Simulation summary

compound & space group & system & method & ionization energy [eV] \\
\hline
trigonal EuCd$_{2}$Sb$_{2}$ & P$\bar{3}$m1 & (10$\bar{1}$1) surface, d$_{slab}$ = 10.7 Å & HSE & 4.04 \\
ReSTe & P-1 & sheet, 3 layers & LDA & 5.20 \\
tetragonal Cu$_{2}$InAlTe$_{4}$ & I$\bar{4}$2m & (100) surface, d$_{slab}$ = 15.2 Å & HSE & 4.90 \\
BeZn4S3Te2 & R3m & (11-20) surface, 5.9 Å film & HSE & 5.99 \\
tetragonal BeP$_{2}$ & P4$_{1}$2$_{1}$2 & (001) surface, d$_{slab}$ = 8.5 Å & r²SCAN & 5.61 \\
orthorhombic InAl$_{2}$AsSb$_{2}$ & Imm2 & (010) surface, d$_{slab}$ = 19.4 Å & GGA-PBEsol & 4.88 \\
monoclinic MgCdHgTe$_{3}$ & Cm & (010) surface, d$_{slab}$ = 9.2 Å & r2SCAN+rVV10 & 5.61 \\
rhombohedral HfS$_{2}$ & R$\bar{3}$m & isolated sheet, layer count 1 & LDA & 6.39 \\
CaTl2Br4 & C2/m & (100) surface, 12.2 Å film & HSE & 6.82 \\
monoclinic Cu$_{2}$HfS$_{3}$ & P2$_{1}$/m & (100) surface, d$_{slab}$ = 12.1 Å & GGA-PBEsol & 4.93 \\
TiGeN2O & Cc & (010) surface, 9.0 Å film & r²SCAN & 5.39 \\
ZrTi2Se6 & C2/m & sheet, 1 layer & r2SCAN+D3(BJ) & 5.49 \\
HfZrTi$_{2}$S$_{8}$ & - & isolated sheet & r²SCAN & 6.46 \\
tetragonal RbMgAgTe$_{2}$ & I$\bar{4}$m2 & (100) surface, d$_{slab}$ = 13.4 Å & r²SCAN & 4.53 \\
orthorhombic PbTi$_{2}$O$_{5}$ & Pmmn & (100) surface, d$_{slab}$ = 7.4 Å & WC & 5.79 \\
rhombohedral CsIBr$_{2}$ & R$\bar{3}$m & (10$\bar{1}$0) surface, d$_{slab}$ = 14.8 Å & r2SCAN+D4+SOC & 5.85 \\